DFT results

Calculations on the band of the Si-O stretch of OH bonded to Si (mixed with the motion of the slab's own bonds; one mode per cell) at the reacting site before the step O-SiH2I* + H2O → O-SiH2(OH)* + HI (earlier: SiH2I2 binds at O-H and loses I as HI) on OH-terminated α-cristobalite SiO2(101) with 4.9 single Si-OH groups per nm² (1.6 nm² surface cell) with r2SCAN+rVV10 yield an average bond length for the stretching mode of 1.627 Å, a Cartesian IFC between the bonded atoms in the bond direction of 26.9 eV/Å² and a contribution of the assigned motion to the band of 67 %.

With optB88-vdW//rev-vdW-DF2, we obtain for the reaction Ir(hfac)(CO)2* + O* → Ir(hfac)(CO)* + CO2* on Ir(111) (hfac: hexafluoroacetylacetonate) (remark: the same calculation in rev-vdW-DF2 missed its lab check) an activation energy E_a (reference: reactants adsorbed separately) of 1.52 eV.